## Pd2Si(10-10) (P-62m)/SrSi6N8(100) (Imm2)
r2SCAN+rVV10 results
minimum interfacial distance: 1.72 Å
interfacial dipole energy: -0.29 eV

## Sb2Te(0001) (P-3m1)/BAs(111)B (F-43m)
r2SCAN+rVV10 results
minimum interfacial distance: 2.17 Å
interfacial dipole energy: -0.39 eV

## SiC2N4(110) (Pn-3m)/CsH(100) (Fm-3m)
r2SCAN+rVV10 results
minimum interfacial distance: 3.31 Å

## I41md NbAs(001) on I4/mmm Ca4Bi2O(001)
r2SCAN+rVV10 results
minimum interfacial distance: 3.23 Å